Simulation summary

- Na1 O6 V2 Y1 (Pmc21), bands: r2scan, kelvin: 600: r2SCAN+DMFT on the frontier bands at 600 K instantaneous local moment along one axis by DMFT on the frontier bands 1.02 μB
- Cs1 F5 V1 (Pnma), bands: r2scan, kelvin: 600: r2SCAN+DMFT on the frontier bands at 600 K instantaneous local moment along one axis by DMFT on the frontier bands 1 μB
- Li1 O2 Ti1 (I41/amd), bands: r2scan, kelvin: 600: r2SCAN+DMFT on the frontier bands at 600 K instantaneous local moment along one axis by DMFT on the frontier bands 1 μB